{"compound": "perovskite CoNaF3", "system": "(100) slab, 8.4 Å slab", "method": "DFT-PBEsol", "remark": "not the ground state", "largest local magnetic moment (spin contribution) [μB]": 2.610}
{"compound": "hexagonal BiK3", "space_group": "P6_3/mmc, No. 194", "system": "(0001) slab, 5.4 Å slab", "method": "PET-OMAD-S (machine-learned potential)", "specific surface energy [J m⁻²]": 0.17}
{"compound": "hexagonal Ga3Ba2Si", "space_group": "P-6m2, No. 187", "system": "Al atom occupying a Si lattice site (Al_Si), 1/4 substitution", "method": "r2SCAN+SOC", "remark": "doubtful: it includes the strain energy of another functional's geometry", "substitution energy [eV]": 0.12}
{"compound": "monoclinic VZr2Te4", "space_group": "C2/m, No. 12", "system": "(001) slab, 12.1 Å slab", "method": "DFT (r2SCAN)", "DOS within ~0.2 eV of EF [states/eV per atom]": 0.427, "spin polarisation near the Fermi level [%]": 30.33, "largest local magnetic moment (spin contribution) [μB]": 2.194}
{"compound": "α-MoNiO4", "system": "Mg atom occupying a Mo lattice site (Mg_Mo) (site 1 of 2), 1/4 substitution", "method": "r2SCAN+rVV10", "total spin moment ms of the cell [μB]": 6, "largest local magnetic moment (spin contribution) [μB]": 1.630}
{"compound": "tetragonal GaIr2Ti", "space_group": "P4/mmm, No. 123", "system": "Al atom occupying a Ga lattice site (Al_Ga), 1/8 substitution", "method": "DFT (r2SCAN)", "length of lattice vector a [Å]": 4.084, "cell parameter along the c axis [Å]": 3.444, "average of the 12 shortest interatomic distances from the doping site [Å]": 2.739, "volumetric strain based on volume per atom [%]": -0.067}
{"compound": "monoclinic MoCuO4", "space_group": "C2/c, No. 15", "method": "DFT (r2SCAN)", "largest local magnetic moment (spin contribution) [μB]": 0.645, "median photon energy of the optical transitions [eV]": 4.960}
{"compound": "BiGaSe3", "space_group": "P-1", "method": "DFT (r2SCAN)", "calculated maximum bandgap in the neighbourhood of the Fermi energy [eV]": 0.722, "calculated energy gap between occupied and unoccupied states [eV]": 0.722}
{"compound": "tetragonal PbSnCo4Mn2", "space_group": "P4/mmm, No. 123", "method": "DFT-PBEsol", "magnetization M [μ_B/atom]": 1.26}
{"compound": "Ca6Pt5Ag", "space_group": "Cmmm", "system": "(010) surface, 22.0 Å film", "method": "hybrid DFT (HSE06)", "electron work function [eV]": 2.85}
{"compound": "ZrTiV4Ge4", "space_group": "P4/m", "method": "AM05", "DOS within ~0.4 eV of EF [states/eV per atom]": 0.645}
{"compound": "tetragonal SnCdF6", "space_group": "P4/mmm, No. 123", "method": "DFT (r2SCAN)", "length of lattice vector a [Å]": 4.182, "cell parameter along the c axis [Å]": 8.785, "theoretical density [g/cm3]": 3.730, "average nearest-neighbor distance ⟨dNN⟩ [Å]": 2.020, "avg. distance from Cd to its 6 NNs [Å]": 2.225}
{"compound": "tetragonal ZnPt6Sb", "space_group": "P4/mmm, No. 123", "system": "neutral Pt-site vacancy (V_Pt) (next to 8 Pt and 4 Zn), periodic cell with 32 atoms", "method": "DFT (r2SCAN)", "average outward displacement of the defect's nearest neighbors [Å]": -0.065, "maximum atomic displacement in the host lattice [Å]": 0.104}
{"compound": "cubic Ga3AlMn16Ti4", "space_group": "P-43m, No. 215", "method": "DFT (r2SCAN)", "remark": "doubtful: the cells may be in different spin or electronic states, so their differences needn't come from the stated change", "theoretical density [g/cm3]": 7.318, "average nearest-neighbor distance ⟨dNN⟩ [Å]": 2.480, "length of lattice vector a [Å]": 6.668, "avg. distance from Al to its 16 NNs [Å]": 2.790, "avg. distance from Ga to its 16 NNs [Å]": 2.795}
{"compound": "rhombohedral W5Ta2", "space_group": "R-3m, No. 166", "system": "(0001) slab, 6.4 Å slab", "method": "hybrid DFT (HSE06)", "DOS within ~0.2 eV of EF [states/eV per atom]": 0.721}
{"compound": "cubic SnAuYCa", "space_group": "F-43m, No. 216", "system": "(110) slab, 5.2 Å slab", "method": "HISS+SOC", "valence band maximum below the vacuum level [eV]": 3.54}
{"compound": "tetragonal Cu2ZrCa", "space_group": "P4/mmm, No. 123", "system": "Ta atom occupying a Zr lattice site (Ta_Zr), 1/8 substitution", "method": "DFT-PBEsol", "substitution energy [eV]": 0.97}
{"compound": "Zr5In", "space_group": "Cmmm", "method": "DFT-PBEsol", "elastic-constant Debye temperature TD [K]": 263.6}
{"compound": "MnNiS4", "space_group": "Imma", "method": "BEEF-vdW", "remark": "not the ground state; doubtful: it includes the strain energy of another functional's geometry", "formation energy from the elements [eV per atom]": -0.41}
{"compound": "monoclinic Pt3SnS8", "space_group": "P2/m, No. 10", "method": "HLE17", "hole eff. mass (directional harmonic avg.) [m_0]": 1.681}
{"compound": "InNiO3", "space_group": "Pnma", "system": "(001) surface, 5.1 Å film", "method": "PBEsol+DMFT", "maximum long-time d-shell magnetic moment in the paramagnetic phase [μB]": 1.001, "largest instantaneous d-shell magnetic moment [μB]": 1.376}
{"compound": "SrHfO3", "space_group": "Cmcm", "system": "Ru substituting for Sr (4-fold site), 1 in 8", "method": "DFT-PBEsol", "substitution energy [eV]": 8.72}
{"compound": "monoclinic ZrHf4C2N3", "space_group": "C2/m, No. 12", "system": "(100) slab, 9.3 Å slab", "method": "hybrid DFT (HSE06)", "remark": "doubtful: it includes the strain energy of another functional's geometry", "specific surface energy [J m⁻²]": 2.94}
{"compound": "cubic Np4SO3", "space_group": "Pm-3m, No. 221", "method": "SevenNet-l3i5 (machine-learned potential)", "polycrystalline transverse sound velocity [km s⁻¹]": 1.586, "elastic-constant Debye temperature TD [K]": 204.1}